Relaxed structures from a DFT study of a Si dangling bond (backed by three C) near the interface of SiO2 on the polar faces of 4H-SiC (model 3)

They can include metastable forms and reference structures, such as a clean host or a free molecule. Learned potentials proposed many of the starting structures, and made any amorphous part.

A reaction's end (C91H10NO62Si119, net moment 1 μB), relaxed in r2SCAN:
283
Lattice="11.0972 0 0 -0.4268 11.089 0 -0.2774 0.1456 26.3739" pbc="T T T"
C 4.121 4.502 0.594
C 3.271 7.49 0.579
C 0.035 0.058 0.737
C 8.029 0.794 0.659
C 5.027 1.531 0.687
C 1.956 2.19 0.741
C 10.127 3.019 0.717
C 7.133 3.77 0.666
C 1.152 5.227 0.733
C 6.31 6.714 0.747
C 5.506 9.65 0.664
C 9.295 5.973 0.782
C 0.33 8.179 0.78
C 8.508 8.989 0.809
C 2.413 10.415 0.83
Si 3.713 2.758 1.225
Si 9.769 1.27 1.264
Si 6.735 2.033 1.299
Si 0.723 3.504 1.326
Si 8.847 4.248 1.312
Si 5.848 4.987 1.295
Si 2.863 5.745 1.256
Si 8.027 7.21 1.333
Si 5.01 7.946 1.29
Si 4.186 10.89 1.271
Si -0.107 6.462 1.358
Si 2.026 8.663 1.365
Si 10.227 9.452 1.396
Si 7.171 10.19 1.358
Si 1.623 0.55 1.61
C 9.727 1.282 3.189
C 6.724 2.028 3.188
C 3.72 2.767 3.154
C 0.744 3.504 3.219
C 8.852 4.242 3.206
C 5.856 4.986 3.184
C 2.882 5.735 3.168
C -0.1 6.464 3.242
C 8.014 7.221 3.218
C 5.007 7.946 3.187
C 7.162 10.169 3.23
C 4.166 10.893 3.187
C 2.037 8.67 3.251
C 10.175 9.431 3.273
C 1.612 0.549 3.399
Si 6.298 0.305 3.838
Si 8.436 2.515 3.828
Si 5.434 3.262 3.811
Si 2.455 4.006 3.821
Si 7.574 5.48 3.829
Si 4.581 6.22 3.824
Si 6.721 8.437 3.839
Si 3.342 1.054 3.876
Si 0.309 1.799 3.897
Si 10.562 4.741 3.853
Si 1.608 6.948 3.864
Si 9.723 7.701 3.871
Si 3.741 9.174 3.852
Si 0.766 9.891 3.935
Si 8.877 10.659 3.863
C 6.298 0.302 5.73
C 8.434 2.518 5.727
C 5.439 3.262 5.712
C 2.459 4.005 5.727
C 10.569 4.744 5.748
C 7.575 5.48 5.726
C 4.584 6.221 5.722
C 6.72 8.432 5.733
C 3.739 9.178 5.747
C 3.328 1.052 5.763
C 0.319 1.794 5.778
C 1.61 6.954 5.758
C 9.718 7.699 5.761
C 0.762 9.907 5.807
C 8.868 10.654 5.754
Si 6.721 2.03 6.346
Si 5.863 4.988 6.347
Si 1.61 0.559 6.398
Si 9.711 1.292 6.378
Si 3.739 2.781 6.367
Si 0.754 3.519 6.384
Si 8.86 4.248 6.355
Si 2.886 5.724 6.375
Si -0.098 6.469 6.386
Si 8.005 7.204 6.364
Si 5.013 7.94 6.366
Si 2.04 8.674 6.403
Si 10.144 9.421 6.401
Si 7.153 10.156 6.359
Si 4.17 10.9 6.376
C 6.718 2.029 8.229
C 8.867 4.253 8.237
C 5.861 4.989 8.234
C 8.011 7.207 8.248
C 7.152 10.149 8.24
C 1.605 0.561 8.291
C 9.715 1.29 8.254
C 3.731 2.781 8.251
C 0.756 3.519 8.276
C 2.882 5.726 8.269
C -0.093 6.478 8.278
C 5.008 7.936 8.255
C 2.034 8.678 8.293
C 10.148 9.427 8.287
C 4.16 10.896 8.257
Si 7.154 3.763 8.847
Si 10.988 0.066 8.92
Si 8.006 0.79 8.853
Si 4.999 1.541 8.868
Si 2.038 2.29 8.919
Si 10.139 3.014 8.886
Si 4.157 4.495 8.901
Si 1.179 5.244 8.917
Si 9.295 5.979 8.887
Si 6.305 6.713 8.872
Si 3.305 7.442 8.921
Si 0.327 8.2 8.937
Si 8.442 8.929 8.898
Si 5.442 9.661 8.876
Si 2.455 10.406 8.912
C 7.999 0.779 10.72
C 4.986 1.537 10.748
C 7.159 3.764 10.712
C -0.115 0.077 10.83
C 2.039 2.296 10.828
C 10.136 3.008 10.772
C 4.153 4.497 10.802
C 1.172 5.247 10.822
C 9.31 5.983 10.774
C 6.312 6.715 10.75
C 3.294 7.436 10.833
C 8.454 8.927 10.792
C 5.439 9.653 10.76
C 2.449 10.408 10.809
C 0.332 8.213 10.862
Si 6.716 2.027 11.275
Si 1.603 0.566 11.435
Si 9.659 1.3 11.424
Si 0.732 3.52 11.423
Si 8.861 4.257 11.371
Si 5.888 4.989 11.363
Si 8.02 7.185 11.415
Si 5.022 7.92 11.388
Si 7.153 10.149 11.364
Si 4.168 10.894 11.384
Si 3.757 2.783 11.476
Si 2.871 5.705 11.485
Si -0.098 6.481 11.459
Si 2.047 8.698 11.491
Si 10.142 9.45 11.48
C 6.706 1.994 13.07
C 8.886 4.258 13.206
C 5.87 4.982 13.187
C 7.134 10.129 13.237
C 1.601 0.593 13.322
C 9.609 1.299 13.346
C 0.706 3.526 13.307
C 8.036 7.185 13.282
C 5.025 7.886 13.262
C 4.184 10.882 13.269
C 3.783 2.776 13.449
C -0.079 6.5 13.405
C 2.079 8.721 13.44
C 2.857 5.682 13.452
C 10.16 9.475 13.467
Si 6.318 0.34 13.752
Si 0.229 1.799 13.842
Si 6.744 8.369 13.801
Si 3.357 1.025 13.911
Si 8.252 2.636 13.896
Si 5.651 3.273 13.925
Si 10.501 4.756 13.908
Si 4.638 6.138 13.871
Si 9.681 7.711 13.869
Si 1.645 6.996 14.048
Si 3.859 9.162 13.961
Si 8.768 10.675 13.964
Si 2.389 3.91 14.05
Si 7.53 5.262 14.096
Si 0.811 10.002 14.054
C 7.109 3.534 15.164
O 6.438 0.499 15.378
O 6.722 8.278 15.443
O 3.414 0.819 15.536
O 0.084 1.858 15.46
O 4.805 5.967 15.491
O 10.29 4.863 15.561
O 4.224 9.129 15.603
O 8.466 10.621 15.627
O 2.053 3.621 15.695
O 1.701 7.175 15.709
O 0.991 10.221 15.718
N 9.543 7.777 15.757
H 9.111 8.668 16.027
H 8.939 7.021 16.095
H 7.131 3.587 16.244
H 10.449 7.713 16.219
Si 7.11 11.089 16.44
Si 1.02 2.62 16.526
Si 5.56 8.742 16.48
Si 2.398 0.142 16.59
Si 10.557 4.843 17.149
Si 4.738 6.049 17.083
O 1.701 1.413 17.342
Si 1.887 6.733 17.262
O 6.325 9.931 17.285
O 7.933 1.174 17.456
O 0.014 3.384 17.547
O 3.209 5.881 17.537
O 5.258 7.531 17.51
O 0.628 5.831 17.588
O 5.543 4.86 17.797
O 2.729 10.505 17.806
O 9.347 5.505 18.022
O 1.825 7.865 18.416
Si 7.62 1.645 18.948
O 7.062 3.16 18.998
Si 5.751 4.086 19.197
O 10.511 7.656 19.413
Si 2.594 10.525 19.42
Si 9.639 6.267 19.459
O 4.489 3.16 19.614
O 6.544 0.663 19.678
Si 0.918 8.224 19.725
O 9.014 1.586 19.773
O 1.164 9.833 19.84
O 3.842 9.606 19.916
O 3.081 0.934 20.048
O 8.185 6.678 20.006
O 6.008 5.194 20.346
O 10.436 5.172 20.36
O 5.881 7.851 20.507
Si 3.864 2.174 20.75
Si 6.781 6.54 20.79
Si 4.785 8.922 21.039
O 1.356 7.618 21.17
Si 6.292 0.587 21.292
Si 9.064 1.68 21.381
O 5.04 1.531 21.664
O 2.94 3.047 21.741
O 5.596 10.145 21.747
O 9.415 3.184 21.814
Si 10.367 4.482 21.824
O 10.14 0.656 22
O 7.615 1.224 21.974
O 3.816 8.12 22.043
O 2.79 5.693 22.086
Si 2.469 7.27 22.3
O 0.704 4.117 22.438
O 7.123 6.382 22.367
Si 2.307 4.242 22.619
O 9.66 5.558 22.778
O 8.739 9.639 23.248
Si 8.27 5.995 23.431
Si 9.504 11.058 23.442
O 2.012 7.599 23.855
O -0.124 11.017 24.11
O 2.717 4.181 24.2
O 8.676 7.282 24.3
Si 8.059 8.743 24.415
O 9.031 0.839 24.455
O 7.784 4.907 24.491
O 6.452 8.616 24.512
O 5.288 4.148 24.596
O 7.137 2.432 24.653
O 4.073 6.41 24.745
O 3.962 9.114 24.673
O 5.965 11.102 24.652
Si 3.167 7.737 25.047
Si 3.921 4.827 25.102
Si 7.593 0.995 25.182
Si 6.763 3.881 25.19
Si 5.387 9.676 25.183
Si 0.823 0.395 25.557
O 1.363 1.97 25.693
O 8.54 9.443 25.782
O 1.747 10.55 25.778
H 4.756 1.66 25.962
H 9.883 3.189 25.992
H 0.82 5.367 26.008
H 6.051 6.858 26.026
H 9.055 6.133 26.067
H 0.052 8.335 26.056

A reaction's end (C91H10NO62Si119, net moment 1 μB), relaxed in r2SCAN:
283
Lattice="11.0972 0 0 -0.4268 11.089 0 -0.2774 0.1456 26.3739" pbc="T T T"
C 4.121 4.496 0.596
C 3.274 7.484 0.574
C 0.038 0.052 0.73
C 8.032 0.789 0.656
C 5.029 1.525 0.685
C 1.959 2.184 0.739
C 10.129 3.012 0.714
C 7.132 3.764 0.663
C 1.154 5.22 0.731
C 6.312 6.708 0.745
C 5.509 9.645 0.661
C 9.298 5.965 0.776
C 0.333 8.171 0.777
C 8.511 8.984 0.806
C 2.414 10.409 0.823
Si 3.716 2.751 1.224
Si 9.772 1.263 1.261
Si 6.737 2.026 1.297
Si 0.726 3.497 1.323
Si 8.848 4.241 1.307
Si 5.849 4.981 1.293
Si 2.865 5.739 1.255
Si 8.03 7.203 1.328
Si 5.013 7.94 1.287
Si 4.188 10.883 1.268
Si -0.105 6.454 1.355
Si 2.029 8.656 1.36
Si 10.23 9.445 1.393
Si 7.174 10.184 1.355
Si 1.625 0.542 1.605
C 9.731 1.273 3.186
C 6.728 2.018 3.186
C 3.724 2.758 3.153
C 0.749 3.495 3.216
C 8.856 4.233 3.201
C 5.86 4.977 3.182
C 2.886 5.728 3.166
C -0.096 6.456 3.238
C 8.018 7.213 3.215
C 5.011 7.938 3.184
C 2.041 8.662 3.247
C 7.167 10.16 3.227
C 4.17 10.884 3.184
C 10.179 9.423 3.27
C 1.616 0.539 3.395
Si 6.303 0.294 3.837
Si 8.441 2.506 3.825
Si 5.439 3.252 3.809
Si 2.46 3.997 3.817
Si 10.566 4.732 3.849
Si 7.578 5.472 3.826
Si 4.585 6.212 3.821
Si 6.725 8.429 3.836
Si 3.745 9.165 3.849
Si 3.346 1.044 3.874
Si 0.313 1.789 3.894
Si 1.612 6.94 3.861
Si 9.728 7.692 3.867
Si 0.77 9.882 3.933
Si 8.881 10.649 3.861
C 6.305 0.289 5.731
C 8.44 2.506 5.725
C 5.447 3.25 5.71
C 2.467 3.994 5.722
C 10.575 4.733 5.744
C 7.582 5.47 5.723
C 4.591 6.211 5.719
C 6.726 8.422 5.731
C 3.744 9.168 5.746
C 3.334 1.039 5.761
C 0.325 1.781 5.775
C 1.615 6.945 5.754
C 9.723 7.689 5.758
C 0.765 9.895 5.806
C 8.873 10.642 5.753
Si 6.728 2.016 6.344
Si 5.871 4.978 6.343
Si 1.616 0.547 6.397
Si 9.717 1.279 6.376
Si 3.746 2.767 6.363
Si 0.762 3.508 6.377
Si 8.867 4.237 6.351
Si 2.892 5.715 6.368
Si -0.092 6.458 6.381
Si 8.012 7.194 6.36
Si 5.019 7.93 6.364
Si 2.046 8.664 6.403
Si 10.147 9.409 6.403
Si 7.16 10.143 6.364
Si 4.176 10.888 6.377
C 6.726 2.011 8.227
C 3.741 2.764 8.246
C 8.875 4.241 8.233
C 5.869 4.976 8.231
C 8.018 7.195 8.244
C 1.613 0.546 8.291
C 9.721 1.273 8.252
C 0.768 3.506 8.265
C 2.889 5.717 8.259
C -0.086 6.466 8.272
C 5.016 7.926 8.253
C 2.042 8.668 8.292
C 10.151 9.412 8.293
C 7.162 10.133 8.252
C 4.169 10.885 8.259
Si 7.161 3.742 8.838
Si 10.996 0.051 8.923
Si 8.013 0.775 8.861
Si 5.011 1.528 8.874
Si 2.047 2.275 8.915
Si 10.152 2.997 8.87
Si 4.159 4.481 8.885
Si 1.187 5.231 8.906
Si 9.302 5.972 8.879
Si 6.313 6.704 8.866
Si 3.313 7.431 8.918
Si 0.335 8.188 8.937
Si 8.449 8.906 8.915
Si 5.451 9.65 8.883
Si 2.466 10.395 8.917
C 8.008 0.761 10.733
C 10.154 2.988 10.748
C 7.165 3.74 10.704
C 6.321 6.705 10.745
C -0.106 0.059 10.832
C 5.002 1.526 10.76
C 2.051 2.281 10.824
C 4.151 4.481 10.779
C 1.182 5.233 10.805
C 9.318 5.975 10.768
C 3.305 7.426 10.829
C 8.462 8.894 10.827
C 5.449 9.641 10.768
C 2.466 10.399 10.814
C 0.342 8.2 10.855
Si 6.727 2.005 11.305
Si 8.883 4.237 11.315
Si 5.88 4.974 11.31
Si 1.614 0.552 11.438
Si 9.674 1.288 11.419
Si 0.745 3.509 11.409
Si 8.025 7.154 11.441
Si 5.03 7.912 11.394
Si 7.162 10.128 11.387
Si 4.185 10.884 11.407
Si 3.767 2.772 11.468
Si 2.877 5.695 11.472
Si -0.083 6.471 11.455
Si 2.052 8.689 11.487
Si 10.156 9.428 11.504
C 6.721 1.976 13.121
C 8.908 4.249 13.138
C 5.862 4.978 13.126
C 7.159 10.096 13.248
C 1.618 0.587 13.323
C 9.624 1.302 13.336
C 0.715 3.516 13.291
C 5.033 7.878 13.271
C 4.211 10.877 13.296
C 3.798 2.778 13.449
C 2.87 5.673 13.434
C -0.055 6.477 13.376
C 8.019 7.106 13.383
C 2.077 8.714 13.42
C 10.168 9.466 13.463
Si 6.362 0.304 13.84
Si 0.245 1.792 13.836
Si 3.376 1.02 13.919
Si 8.289 2.644 13.872
Si 5.657 3.291 13.9
Si 10.516 4.754 13.884
Si 7.539 5.259 13.891
Si 4.639 6.133 13.862
Si 6.74 8.364 13.864
Si 2.395 3.911 14.04
Si 1.652 6.99 14.03
Si 9.722 7.686 13.988
Si 3.843 9.153 13.957
Si 8.788 10.666 13.978
Si 0.813 9.991 14.061
C 7.173 3.729 15.119
O 6.572 0.423 15.437
O 3.428 0.858 15.548
O 0.089 1.869 15.452
O 10.219 4.834 15.52
O 4.855 5.921 15.474
O 6.67 8.316 15.497
O 4.142 9.107 15.597
O 8.531 10.695 15.601
O 2.053 3.635 15.679
O 1.757 7.179 15.672
O 1.017 10.241 15.714
H 7.178 3.713 16.203
Si 1.015 2.646 16.517
Si 5.468 8.768 16.505
Si 2.407 0.167 16.588
Si 7.241 10.993 16.619
Si 10.51 4.878 17.104
Si 4.695 6.031 17.067
Si 1.86 6.74 17.224
O 1.689 1.434 17.339
O 6.134 9.963 17.34
O 7.769 1.327 17.434
O 0.004 3.425 17.516
O 3.159 5.835 17.481
O 0.573 5.878 17.524
O 5.164 7.522 17.502
H 8.896 9.268 17.585
O 5.507 4.856 17.805
O 2.729 10.534 17.811
O 9.313 5.486 18.025
N 8.56 10.137 17.988
H 9.375 10.719 18.158
O 1.838 7.847 18.409
H 8.139 9.91 18.884
Si 7.545 1.716 18.956
O 7.031 3.236 19.13
Si 5.696 4.141 19.238
Si 9.628 6.265 19.441
O 10.505 7.658 19.412
Si 2.575 10.542 19.419
O 4.439 3.205 19.649
O 6.493 0.706 19.696
Si 0.92 8.219 19.703
O 8.962 1.568 19.755
O 1.138 9.838 19.805
O 3.81 9.621 19.936
O 8.176 6.687 20.001
O 3.057 0.947 20.062
O 5.921 5.292 20.349
O 10.433 5.185 20.355
O 5.924 7.946 20.493
Si 3.824 2.194 20.769
Si 6.766 6.596 20.783
Si 4.777 8.953 21.043
O 1.371 7.639 21.157
Si 6.254 0.628 21.311
Si 9.037 1.682 21.365
O 5.007 1.575 21.69
O 2.88 3.041 21.762
O 9.411 3.181 21.783
Si 10.344 4.492 21.813
O 5.554 10.188 21.768
O 10.113 0.648 21.977
O 7.592 1.246 21.981
O 3.843 8.093 22.033
O 2.772 5.688 22.082
Si 2.477 7.27 22.287
O 7.098 6.431 22.362
O 0.669 4.143 22.465
Si 2.272 4.252 22.634
O 9.61 5.553 22.76
O 8.747 9.636 23.242
Si 8.236 6.012 23.423
Si 9.503 11.06 23.429
O 2.024 7.6 23.845
O -0.123 11.033 24.093
O 2.69 4.194 24.212
O 8.676 7.283 24.301
O 9.03 0.833 24.447
Si 8.065 8.745 24.413
O 7.731 4.932 24.482
O 6.458 8.624 24.508
O 7.156 2.438 24.649
O 5.262 4.107 24.6
O 4.081 6.401 24.744
O 3.967 9.11 24.669
O 5.96 11.11 24.654
Si 3.174 7.73 25.04
Si 3.911 4.819 25.104
Si 7.596 0.996 25.179
Si 6.747 3.877 25.187
Si 5.389 9.678 25.18
Si 0.824 0.393 25.549
O 1.367 1.966 25.69
O 8.547 9.444 25.78
O 1.746 10.544 25.771
H 4.757 1.654 25.96
H 9.887 3.18 25.989
H 0.824 5.359 26.006
H 6.054 6.851 26.023
H 9.058 6.125 26.062
H 0.055 8.328 26.053

A reaction's end (C91H10NO62Si119, net moment 1 μB), relaxed in r2SCAN:
283
Lattice="11.0972 0 0 -0.4268 11.089 0 -0.2774 0.1456 26.3739" pbc="T T T"
C 4.12 4.5 0.594
C 3.27 7.489 0.577
C 0.035 0.057 0.736
C 8.029 0.792 0.659
C 5.026 1.53 0.686
C 1.956 2.188 0.74
C 10.126 3.017 0.716
C 7.132 3.768 0.666
C 1.151 5.225 0.732
C 6.309 6.713 0.747
C 5.506 9.649 0.663
C 9.295 5.971 0.781
C 0.33 8.177 0.779
C 8.507 8.987 0.808
C 2.412 10.414 0.83
Si 3.712 2.756 1.223
Si 9.769 1.268 1.262
Si 6.734 2.031 1.297
Si 0.723 3.502 1.324
Si 8.845 4.247 1.31
Si 5.846 4.986 1.293
Si 2.862 5.743 1.254
Si 8.026 7.208 1.331
Si 5.009 7.945 1.288
Si 4.186 10.888 1.269
Si -0.108 6.46 1.357
Si 2.026 8.661 1.362
Si 10.226 9.45 1.394
Si 7.171 10.188 1.357
Si 1.622 0.548 1.608
C 9.727 1.28 3.188
C 6.724 2.026 3.187
C 3.719 2.765 3.154
C 0.743 3.503 3.218
C 8.851 4.24 3.204
C 5.856 4.984 3.183
C 2.881 5.733 3.168
C -0.1 6.462 3.241
C 8.013 7.219 3.218
C 5.006 7.944 3.186
C 2.037 8.668 3.25
C 7.162 10.166 3.229
C 4.166 10.891 3.186
C 10.174 9.429 3.272
C 1.611 0.547 3.398
Si 6.297 0.303 3.836
Si 8.436 2.513 3.826
Si 5.433 3.26 3.809
Si 2.454 4.005 3.819
Si 7.573 5.478 3.827
Si 4.58 6.218 3.822
Si 6.72 8.434 3.837
Si 3.74 9.171 3.849
Si 3.341 1.052 3.874
Si 0.308 1.797 3.896
Si 10.562 4.739 3.852
Si 1.608 6.946 3.863
Si 9.723 7.699 3.869
Si 0.766 9.889 3.933
Si 8.877 10.657 3.861
C 6.297 0.3 5.729
C 8.434 2.515 5.726
C 5.439 3.26 5.71
C 2.457 4.003 5.726
C 10.568 4.742 5.748
C 7.575 5.478 5.726
C 4.584 6.218 5.721
C 6.719 8.429 5.732
C 3.738 9.175 5.746
C 3.328 1.05 5.762
C 0.319 1.792 5.776
C 1.609 6.952 5.758
C 9.717 7.697 5.761
C 0.762 9.905 5.805
C 8.868 10.653 5.753
Si 6.72 2.028 6.343
Si 5.863 4.986 6.344
Si 1.61 0.557 6.396
Si 9.712 1.291 6.376
Si 3.738 2.779 6.364
Si 0.753 3.517 6.383
Si 8.86 4.245 6.353
Si 2.886 5.722 6.373
Si -0.099 6.467 6.385
Si 8.005 7.201 6.363
Si 5.012 7.937 6.364
Si 2.039 8.671 6.402
Si 10.145 9.42 6.399
Si 7.152 10.153 6.355
Si 4.169 10.896 6.372
C 6.717 2.026 8.227
C 3.73 2.78 8.249
C 8.866 4.25 8.236
C 5.862 4.986 8.233
C 7.152 10.146 8.237
C 1.605 0.559 8.29
C 9.716 1.289 8.253
C 0.755 3.517 8.277
C 2.883 5.723 8.269
C -0.094 6.475 8.277
C 8.012 7.203 8.25
C 5.008 7.932 8.254
C 2.033 8.675 8.291
C 10.149 9.426 8.286
C 4.158 10.891 8.254
Si 8.007 0.786 8.845
Si 7.154 3.761 8.842
Si 10.989 0.064 8.92
Si 4.996 1.536 8.861
Si 2.037 2.288 8.917
Si 10.137 3.013 8.886
Si 4.159 4.493 8.9
Si 1.179 5.242 8.916
Si 9.298 5.974 8.886
Si 6.303 6.709 8.87
Si 3.303 7.44 8.92
Si 0.326 8.197 8.94
Si 8.445 8.929 8.892
Si 5.442 9.658 8.872
Si 2.453 10.402 8.911
C 8.002 0.774 10.711
C 4.981 1.53 10.74
C 7.157 3.758 10.713
C -0.115 0.077 10.83
C 2.039 2.295 10.827
C 10.132 3.01 10.778
C 4.159 4.495 10.807
C 1.173 5.245 10.818
C 9.311 5.977 10.777
C 6.313 6.71 10.753
C 3.292 7.433 10.83
C 8.46 8.933 10.785
C 5.439 9.648 10.757
C 2.445 10.404 10.807
C 0.329 8.21 10.862
Si 6.712 2.013 11.252
Si 1.603 0.565 11.437
Si 9.66 1.298 11.42
Si 0.733 3.522 11.422
Si 8.856 4.251 11.372
Si 5.889 4.981 11.365
Si 8.031 7.204 11.383
Si 5.017 7.917 11.388
Si 7.154 10.147 11.358
Si 4.162 10.886 11.38
Si 3.757 2.778 11.468
Si 2.869 5.703 11.484
Si -0.094 6.479 11.474
Si 2.042 8.694 11.496
Si 10.148 9.45 11.496
C 6.699 1.972 13.044
C 8.85 4.272 13.242
C 5.906 4.98 13.223
C 8.056 7.22 13.247
C 7.14 10.128 13.229
C 1.603 0.597 13.322
C 9.602 1.311 13.343
C 0.701 3.525 13.302
C 5.024 7.879 13.26
C 4.177 10.873 13.263
C 3.793 2.779 13.447
C 2.863 5.675 13.438
C -0.08 6.495 13.398
C 2.072 8.716 13.439
C 10.162 9.487 13.457
Si 6.31 0.318 13.745
Si 0.231 1.801 13.845
Si 6.741 8.385 13.801
Si 3.358 1.021 13.913
Si 8.238 2.607 13.875
Si 5.646 3.24 13.903
Si 10.51 4.765 13.923
Si 7.591 5.511 13.869
Si 4.627 6.137 13.89
Si 9.719 7.734 14.007
Si 3.847 9.153 13.966
Si 8.774 10.673 13.972
Si 2.387 3.914 14.051
Si 1.643 6.988 14.058
Si 0.807 10 14.065
C 7 3.115 15.26
H 7.601 5.574 15.346
O 6.415 0.465 15.371
O 6.698 8.265 15.427
O 3.429 0.838 15.537
O 0.082 1.861 15.46
O 4.793 5.939 15.502
O 10.276 4.817 15.558
O 4.217 9.129 15.602
O 8.461 10.683 15.616
O 2.052 3.623 15.686
O 1.821 7.137 15.694
N 9.719 7.789 15.723
O 1.014 10.244 15.714
H 9.564 8.704 16.126
H 9.149 7.12 16.223
H 7.059 3.34 16.315
Si 7.102 11.079 16.44
Si 1.012 2.631 16.53
Si 5.556 8.733 16.478
Si 2.411 0.157 16.593
Si 10.56 4.866 17.143
Si 4.725 6.041 17.099
O 1.709 1.428 17.339
Si 1.887 6.74 17.26
O 6.323 9.919 17.281
O 7.899 1.17 17.459
O 0.005 3.392 17.544
O 5.259 7.522 17.506
O 0.655 5.812 17.586
O 3.211 5.886 17.582
O 5.548 4.847 17.791
O 2.746 10.526 17.809
O 9.35 5.501 18.028
O 1.825 7.879 18.407
Si 7.607 1.637 18.957
O 7.059 3.156 19.008
Si 5.751 4.088 19.202
O 10.514 7.661 19.428
Si 2.597 10.531 19.422
Si 9.645 6.276 19.454
O 4.49 3.165 19.625
O 6.53 0.66 19.69
Si 0.918 8.233 19.713
O 9.005 1.57 19.772
O 1.166 9.844 19.835
O 3.843 9.61 19.923
O 8.19 6.68 20.008
O 3.084 0.938 20.056
O 6.007 5.204 20.341
O 10.437 5.179 20.362
O 5.887 7.862 20.505
Si 3.864 2.177 20.76
Si 6.785 6.549 20.785
Si 4.786 8.924 21.042
O 1.368 7.631 21.162
Si 6.286 0.588 21.305
Si 9.062 1.677 21.378
O 5.038 1.537 21.678
O 2.937 3.048 21.749
O 9.413 3.183 21.803
Si 10.363 4.483 21.818
O 5.59 10.146 21.761
O 10.14 0.657 22.001
O 7.615 1.222 21.979
O 3.826 8.113 22.048
O 2.783 5.693 22.087
Si 2.47 7.273 22.293
O 0.697 4.115 22.442
O 7.119 6.388 22.366
Si 2.299 4.245 22.621
O 9.654 5.551 22.781
O 8.738 9.639 23.248
Si 8.265 5.996 23.427
Si 9.504 11.057 23.44
O 2.014 7.599 23.852
O -0.124 11.014 24.109
O 2.709 4.185 24.203
O 8.674 7.28 24.301
Si 8.059 8.741 24.414
O 9.033 0.836 24.458
O 7.773 4.911 24.491
O 6.453 8.616 24.514
O 5.281 4.138 24.598
O 7.141 2.432 24.653
O 4.076 6.408 24.747
O 3.961 9.114 24.675
O 5.964 11.103 24.653
Si 3.167 7.735 25.042
Si 3.917 4.825 25.1
Si 7.594 0.994 25.18
Si 6.759 3.88 25.188
Si 5.386 9.676 25.182
Si 0.822 0.393 25.555
O 1.362 1.968 25.693
O 8.541 9.441 25.782
O 1.746 10.549 25.778
H 4.755 1.658 25.961
H 9.882 3.187 25.991
H 0.819 5.366 26.007
H 6.051 6.857 26.025
H 9.054 6.132 26.066
H 0.051 8.333 26.055
